monoclinic InAu₂Sb (indium gold antimonide) (Pm, monoclinic), -0.75% uniaxial deformation along [010] by MACE-MPA-0 (machine-learned potential) => average volume per atom 22.7 A^3/atom
rhombohedral Sr₂NCl (strontium nitride chloride) (R3̄m, rhombohedral), constrained to the Ba₂NCl lattice by DD-RSH-CAM => computed electronic band gap 3.05 eV
orthorhombic Cd₃MgSeTe₃ (Amm2, orthorhombic) by DFT-r2SCAN => formation energy -0.73 eV atom⁻¹
MnAg2AuS4 (I-42m), +0.5% biaxial strain in the (001) plane by r²SCAN+rVV10 => net magnetic moment μ 0.27 μB per atom
monoclinic BaTaNbO₆ (barium tantalum niobium oxide) (Cm, monoclinic) by DFT-PBEsol => average volume per atom 15.5 A^3/atom
Bi3SbS4Te2 (Pm) by rVV10 => density 6.397 g/cc, average nearest-neighbor distance 2.826 Å, cell length a 7.288 Å, cell length b 4.208 Å, c lattice constant 9.881 Å, lattice parameter β (conventional cell) 104.1 degrees
rhombohedral ordered HgSe₀.₄Te₀.₆ (R3m, rhombohedral) by MACE-MPA-0+D3(BJ) (machine-learned potential) => formation energy -0.12 eV atom⁻¹
LiAlI4 (I-4), -1% biaxial strain in the (100) plane by PET-MAD-S 1.6 (machine-learned potential) => lowest zone-centre optic mode frequency (negative when imaginary) 33.82 cm⁻¹